Simulation summary

Task: estimate the PET-MAD-S 1.6 (machine-learned potential) result for InBN2 (P3m1).
Answer: lowest optical phonon frequency at Γ (imaginary shown as negative) 185.2 cm⁻¹